Simulation summary

formula & system & method & remark & result \\
\hline
low-cristobalite SiO2(101) carrying 4.9 single (Q³) SiOH groups per 100 Å² & reaction O-Si(NMe2)3* + H2O → O-Si(NMe2)2(OH)* + HNMe2 (co-reactant's ligand exchange; following O-H* + Si(NMe2)4 → O-Si(NMe2)3* + HNMe2; the grafted Si is bonded to one O of the surface), 1.63 nm² cell & r²SCAN+rVV10 & - & highest occupied orbital energy E_HOMO of the unreacted slab (vacuum level at zero) -5.37 eV; lowest unoccupied energy level of the starting slab with respect to vacuum -0.88 eV; top of the slab's occupied states referenced to vacuum after the step once any gaseous product has left -5.02 eV; slab ε_LUMO referenced to the vacuum level (after the step, any evolved gas removed) -1.27 eV \\
amorphous Si3N4 with 4.3 NH2 and 4.3 NH per nm² & etch step (*N)2SiF2 + HF(g) + NH3(g) → (*N)SiF3 + *NH + NH3(g) (HF breaking the Si-N back bond, with NH3 as the proton's relay; once the site has reacted with 1 HF), at the Si that starts bonded to F at 1.59, F at 1.60, N at 1.71 and N at 1.73 Å, whose 1.71 Å bond breaks, 1.16 nm² cell & r²SCAN+rVV10 & its edge-sharing tetrahedra may be unusually reactive; one patch of a glass that a learned potential made; one site of one small amorphous model; the surface is metastable, as it has a lower form & top of the slab's occupied states relative to vacuum at the end of the step, with any evolved gas removed -4.96 eV; position of the slab's lowest empty electronic level after the step and loss of any gaseous product (vacuum level set to zero) -1.05 eV; Δμ⊥ per cell (outward positive, post-step minus pre-step surface, any gas product gone) 0.03 e Å \\